Simulation summary

crystal	symmetry	case	theory	work function [eV]
AlPtZr	P-62m	(11-21) slab, top layer PtAl, then Zr	r2SCAN	4.3